hybrid DFT (HSE06) gives YBi(PO4)2 in I-4m2, tetragonal a computed E_g^dir of 6.25 eV.
r2SCAN+rVV10 gives Li3SrAlS4 in I222, orthorhombic a magnetization M of 0.00 μB per atom.
DFT (PBE) gives V9Pt in P4/mmm, tetragonal a magnetization M of 0.00 μB per atom.
r2SCAN+U gives Hg2CrO5 in P21/m, monoclinic an E_f of -0.97 eV/atom.
DFT (r2SCAN) gives Ac2ZnGeO6 in Fm-3m, cubic an E_f of -2.81 eV/atom.
HSE (33% exact exchange) defect and phase energies with PBEsol corrections in mass action gives a solid solution of 50 mol% GaSb in AlSb, Zn-doped at a level of 10^17.6 cm⁻³, after growth at 500 °C with anion share 0.27 a supersaturation in energy terms of -0.635 eV.
VASP (PBE+U) gives Al14Ga22N36 doped with calcium an E_t − E_v of 0.9355 eV, a log₁₀ of the hole capture rate constant of -6.39 cm³/s, a photoluminescence (PL) transition energy of 2.63 eV and a coefficient of radiative electron capture of 0.178 10⁻¹³ cm³/s.
RPBE predicts that Os(0001) with a lattice strain of +2% (25 °C, 100 Pa) has an energy change of the most favourable swap with the second atomic layer of 0.00 eV and an energy barrier for the OH + H reaction of 0.86 eV.